1. gaseous ZrCpCl, name: chloro(cyclopentadienyl)zirconium: binary-encounter-Bethe (BEB) theory on Hartree-Fock orbitals with an ωB97M-V threshold (remark: not checked against measurements; Hartree-Fock's electronic state may differ from DFT's) total electron impact ionisation cross-section at 8 eV 0.450 Å², total electron impact ionisation cross-section at 10 eV 1.15 Å², total electron impact ionisation cross-section at 12 eV 2.36 Å², total electron impact ionisation cross-section at 15 eV 4.71 Å², total electron impact ionisation cross-section at 20 eV 8.71 Å², total electron impact ionisation cross-section at 30 eV 14.0 Å²
2. gaseous PtMe(cod), name: (1,5-cyclooctadiene)(methyl)platinum: binary-encounter-Bethe (BEB) theory on Hartree-Fock orbitals with an ωB97M-V threshold (remark: not checked against measurements; Hartree-Fock's electronic state may differ from DFT's) total electron impact ionisation cross-section at 8 eV 0.341 Å², total electron impact ionisation cross-section at 10 eV 0.854 Å², total electron impact ionisation cross-section at 12 eV 2.03 Å², total electron impact ionisation cross-section at 15 eV 4.82 Å², total electron impact ionisation cross-section at 20 eV 10.7 Å², total electron impact ionisation cross-section at 30 eV 19.5 Å²
3. gaseous Ni(MeCp), name: (methylcyclopentadienyl)nickel: binary-encounter-Bethe (BEB) theory on Hartree-Fock orbitals with an ωB97M-V threshold (remark: not checked against measurements; Hartree-Fock's electronic state may differ from DFT's) total electron impact ionisation cross-section at 8 eV 0.385 Å², total electron impact ionisation cross-section at 10 eV 1.29 Å², total electron impact ionisation cross-section at 12 eV 2.14 Å², total electron impact ionisation cross-section at 15 eV 3.61 Å², total electron impact ionisation cross-section at 20 eV 6.73 Å², total electron impact ionisation cross-section at 30 eV 11.5 Å²
4. gaseous InH(OH2), name: aquahydridoindium: binary-encounter-Bethe (BEB) theory on Hartree-Fock orbitals with an ωB97M-V threshold (remark: not checked against measurements) total electron impact ionisation cross-section at 8 eV 0.114 Å², total electron impact ionisation cross-section at 10 eV 0.865 Å², total electron impact ionisation cross-section at 12 eV 1.51 Å², total electron impact ionisation cross-section at 15 eV 2.55 Å², total electron impact ionisation cross-section at 20 eV 3.97 Å², total electron impact ionisation cross-section at 30 eV 5.74 Å²
5. gaseous Ni(CO)2(thf), name: dicarbonyl(tetrahydrofuran)nickel: binary-encounter-Bethe (BEB) theory on Hartree-Fock orbitals with an ωB97M-V threshold (remark: not checked against measurements; its ionization threshold is unsure; Hartree-Fock's electronic state may differ from DFT's) total electron impact ionisation cross-section at 8 eV 0.116 Å², total electron impact ionisation cross-section at 10 eV 0.324 Å², total electron impact ionisation cross-section at 12 eV 0.674 Å², total electron impact ionisation cross-section at 15 eV 1.57 Å², total electron impact ionisation cross-section at 20 eV 4.60 Å², total electron impact ionisation cross-section at 30 eV 10.6 Å²
6. gaseous MoCpMe(CO)3, name: tricarbonyl(cyclopentadienyl)(methyl)molybdenum: binary-encounter-Bethe (BEB) theory on Hartree-Fock orbitals with an ωB97M-V threshold (remark: not checked against measurements; Hartree-Fock's electronic state may differ from DFT's) total electron impact ionisation cross-section at 8 eV 0.0659 Å², total electron impact ionisation cross-section at 10 eV 0.654 Å², total electron impact ionisation cross-section at 12 eV 2.00 Å², total electron impact ionisation cross-section at 15 eV 4.00 Å², total electron impact ionisation cross-section at 20 eV 8.60 Å², total electron impact ionisation cross-section at 30 eV 16.6 Å²
7. gaseous HfEtCl, name: chloro(ethyl)hafnium: binary-encounter-Bethe (BEB) theory on Hartree-Fock orbitals with an ωB97M-V threshold (remark: not checked against measurements; Hartree-Fock's electronic state may differ from DFT's; the spin-orbit correction may lower a closed shell slightly too much) total electron impact ionisation cross-section at 8 eV 0.310 Å², total electron impact ionisation cross-section at 10 eV 1.12 Å², total electron impact ionisation cross-section at 12 eV 1.99 Å², total electron impact ionisation cross-section at 15 eV 3.71 Å², total electron impact ionisation cross-section at 20 eV 6.94 Å², total electron impact ionisation cross-section at 30 eV 10.9 Å²
8. gaseous TiCpBr2, name: dibromo(cyclopentadienyl)titanium: binary-encounter-Bethe (BEB) theory on Hartree-Fock orbitals with an ωB97M-V threshold (remark: not checked against measurements; Hartree-Fock's electronic state may differ from DFT's) total electron impact ionisation cross-section at 8 eV 0.0102 Å², total electron impact ionisation cross-section at 10 eV 0.514 Å², total electron impact ionisation cross-section at 12 eV 1.58 Å², total electron impact ionisation cross-section at 15 eV 4.58 Å², total electron impact ionisation cross-section at 20 eV 9.41 Å², total electron impact ionisation cross-section at 30 eV 15.8 Å²
9. gaseous MoOCl(NEt2), name: chloro(diethylamido)oxomolybdenum: binary-encounter-Bethe (BEB) theory on Hartree-Fock orbitals with an ωB97M-V threshold (remark: not checked against measurements; its ionization threshold is unsure; Hartree-Fock's electronic state may differ from DFT's; a ground state's spin is unsure) total electron impact ionisation cross-section at 8 eV 0.00651 Å², total electron impact ionisation cross-section at 10 eV 0.193 Å², total electron impact ionisation cross-section at 12 eV 0.560 Å², total electron impact ionisation cross-section at 15 eV 2.14 Å², total electron impact ionisation cross-section at 20 eV 6.49 Å², total electron impact ionisation cross-section at 30 eV 13.1 Å²
10. gaseous SiH2Ph, name: dihydrido(phenyl)silicon: binary-encounter-Bethe (BEB) theory on Hartree-Fock orbitals with an ωB97M-V threshold (remark: not checked against measurements) total electron impact ionisation cross-section at 8 eV 0.109 Å², total electron impact ionisation cross-section at 10 eV 0.515 Å², total electron impact ionisation cross-section at 12 eV 1.41 Å², total electron impact ionisation cross-section at 15 eV 3.15 Å², total electron impact ionisation cross-section at 20 eV 6.59 Å², total electron impact ionisation cross-section at 30 eV 11.7 Å²
11. gaseous SiBr(NMe2)2, name: bromobis(dimethylamido)silicon: binary-encounter-Bethe (BEB) theory on Hartree-Fock orbitals with an ωB97M-V threshold (remark: not checked against measurements) total electron impact ionisation cross-section at 8 eV 0.155 Å², total electron impact ionisation cross-section at 10 eV 0.514 Å², total electron impact ionisation cross-section at 12 eV 1.43 Å², total electron impact ionisation cross-section at 15 eV 3.54 Å², total electron impact ionisation cross-section at 20 eV 8.29 Å², total electron impact ionisation cross-section at 30 eV 15.3 Å²
12. gaseous Ru(Me-amd), name: (N,N'-dimethylacetamidinato)ruthenium: binary-encounter-Bethe (BEB) theory on Hartree-Fock orbitals with an ωB97M-V threshold (remark: not checked against measurements; its ionization threshold is unsure; Hartree-Fock's electronic state may differ from DFT's; a ground state's spin is unsure) total electron impact ionisation cross-section at 8 eV 0.502 Å², total electron impact ionisation cross-section at 10 eV 1.52 Å², total electron impact ionisation cross-section at 12 eV 2.76 Å², total electron impact ionisation cross-section at 15 eV 5.00 Å², total electron impact ionisation cross-section at 20 eV 9.46 Å², total electron impact ionisation cross-section at 30 eV 15.7 Å²
13. gaseous Ta(NH2)4, name: tetraamidotantalum: binary-encounter-Bethe (BEB) theory on Hartree-Fock orbitals with an ωB97M-V threshold (remark: not checked against measurements; Hartree-Fock's electronic state may differ from DFT's) total electron impact ionisation cross-section at 8 eV 0.453 Å², total electron impact ionisation cross-section at 10 eV 0.793 Å², total electron impact ionisation cross-section at 12 eV 1.69 Å², total electron impact ionisation cross-section at 15 eV 3.34 Å², total electron impact ionisation cross-section at 20 eV 6.62 Å², total electron impact ionisation cross-section at 30 eV 11.1 Å²
14. gaseous TaF3(NH2), name: amidotrifluorotantalum: binary-encounter-Bethe (BEB) theory on Hartree-Fock orbitals with an ωB97M-V threshold (remark: not checked against measurements; Hartree-Fock's electronic state may differ from DFT's) total electron impact ionisation cross-section at 8 eV 0.00332 Å², total electron impact ionisation cross-section at 10 eV 0.177 Å², total electron impact ionisation cross-section at 12 eV 0.345 Å², total electron impact ionisation cross-section at 15 eV 0.765 Å², total electron impact ionisation cross-section at 20 eV 1.88 Å², total electron impact ionisation cross-section at 30 eV 4.60 Å²
15. gaseous ZrI2, name: zirconium diiodide: binary-encounter-Bethe (BEB) theory on Hartree-Fock orbitals with an ωB97M-V threshold (remark: not checked against measurements; Hartree-Fock's electronic state may differ from DFT's) total electron impact ionisation cross-section at 8 eV 0.121 Å², total electron impact ionisation cross-section at 10 eV 0.497 Å², total electron impact ionisation cross-section at 12 eV 2.27 Å², total electron impact ionisation cross-section at 15 eV 5.62 Å², total electron impact ionisation cross-section at 20 eV 9.62 Å², total electron impact ionisation cross-section at 30 eV 13.6 Å²
16. gaseous Ca(OH), name: hydroxocalcium: binary-encounter-Bethe (BEB) theory on Hartree-Fock orbitals with an ωB97M-V threshold (remark: not checked against measurements) total electron impact ionisation cross-section at 8 eV 1.97 Å², total electron impact ionisation cross-section at 10 eV 2.98 Å², total electron impact ionisation cross-section at 12 eV 3.69 Å², total electron impact ionisation cross-section at 15 eV 4.63 Å², total electron impact ionisation cross-section at 20 eV 5.65 Å², total electron impact ionisation cross-section at 30 eV 6.50 Å²
17. gaseous AlMe(NH3), name: ammine(methyl)aluminium: binary-encounter-Bethe (BEB) theory on Hartree-Fock orbitals with an ωB97M-V threshold (remark: not checked against measurements) total electron impact ionisation cross-section at 8 eV 0.905 Å², total electron impact ionisation cross-section at 10 eV 2.04 Å², total electron impact ionisation cross-section at 12 eV 2.99 Å², total electron impact ionisation cross-section at 15 eV 4.35 Å², total electron impact ionisation cross-section at 20 eV 6.48 Å², total electron impact ionisation cross-section at 30 eV 9.11 Å²
18. gaseous Ru(acac), name: (acetylacetonato)ruthenium: binary-encounter-Bethe (BEB) theory on Hartree-Fock orbitals with an ωB97M-V threshold (remark: not checked against measurements; Hartree-Fock's electronic state may differ from DFT's; a ground state's spin is unsure) total electron impact ionisation cross-section at 8 eV 0.155 Å², total electron impact ionisation cross-section at 10 eV 0.950 Å², total electron impact ionisation cross-section at 12 eV 2.11 Å², total electron impact ionisation cross-section at 15 eV 4.01 Å², total electron impact ionisation cross-section at 20 eV 8.05 Å², total electron impact ionisation cross-section at 30 eV 14.1 Å²
19. gaseous Al(iPr), name: isopropylaluminium: binary-encounter-Bethe (BEB) theory on Hartree-Fock orbitals with an ωB97M-V threshold (remark: not checked against measurements) total electron impact ionisation cross-section at 8 eV 0.279 Å², total electron impact ionisation cross-section at 10 eV 1.12 Å², total electron impact ionisation cross-section at 12 eV 1.89 Å², total electron impact ionisation cross-section at 15 eV 3.36 Å², total electron impact ionisation cross-section at 20 eV 6.12 Å², total electron impact ionisation cross-section at 30 eV 9.68 Å²
20. gaseous AlEt, name: ethylaluminium: binary-encounter-Bethe (BEB) theory on Hartree-Fock orbitals with an ωB97M-V threshold (remark: not checked against measurements) total electron impact ionisation cross-section at 8 eV 0.192 Å², total electron impact ionisation cross-section at 10 eV 1.02 Å², total electron impact ionisation cross-section at 12 eV 1.72 Å², total electron impact ionisation cross-section at 15 eV 3.04 Å², total electron impact ionisation cross-section at 20 eV 5.28 Å², total electron impact ionisation cross-section at 30 eV 7.99 Å²
21. gaseous Ga(NEtMe)3, name: tris(ethylmethylamido)gallium: binary-encounter-Bethe (BEB) theory on Hartree-Fock orbitals with an ωB97M-V threshold (remark: not checked against measurements) total electron impact ionisation cross-section at 8 eV 0.0818 Å², total electron impact ionisation cross-section at 10 eV 0.677 Å², total electron impact ionisation cross-section at 12 eV 1.61 Å², total electron impact ionisation cross-section at 15 eV 4.10 Å², total electron impact ionisation cross-section at 20 eV 11.0 Å², total electron impact ionisation cross-section at 30 eV 21.8 Å²
22. gaseous InMe2(AsH3), name: (arsine)dimethylindium: binary-encounter-Bethe (BEB) theory on Hartree-Fock orbitals with an ωB97M-V threshold (remark: not checked against measurements) total electron impact ionisation cross-section at 8 eV 0.524 Å², total electron impact ionisation cross-section at 10 eV 1.13 Å², total electron impact ionisation cross-section at 12 eV 2.04 Å², total electron impact ionisation cross-section at 15 eV 3.68 Å², total electron impact ionisation cross-section at 20 eV 7.39 Å², total electron impact ionisation cross-section at 30 eV 12.0 Å²
23. gaseous Ir(PH3), name: (phosphine)iridium: binary-encounter-Bethe (BEB) theory on Hartree-Fock orbitals with an ωB97M-V threshold (remark: not checked against measurements; Hartree-Fock's electronic state may differ from DFT's) total electron impact ionisation cross-section at 8 eV 0.0935 Å², total electron impact ionisation cross-section at 10 eV 0.752 Å², total electron impact ionisation cross-section at 12 eV 1.94 Å², total electron impact ionisation cross-section at 15 eV 3.60 Å², total electron impact ionisation cross-section at 20 eV 6.40 Å², total electron impact ionisation cross-section at 30 eV 9.71 Å²
24. gaseous TaI3, name: tantalum triiodide: binary-encounter-Bethe (BEB) theory on Hartree-Fock orbitals with an ωB97M-V threshold (remark: not checked against measurements; Hartree-Fock's electronic state may differ from DFT's; a ground state's spin is unsure) total electron impact ionisation cross-section at 8 eV 0.111 Å², total electron impact ionisation cross-section at 10 eV 0.418 Å², total electron impact ionisation cross-section at 12 eV 1.85 Å², total electron impact ionisation cross-section at 15 eV 5.91 Å², total electron impact ionisation cross-section at 20 eV 11.2 Å², total electron impact ionisation cross-section at 30 eV 16.7 Å²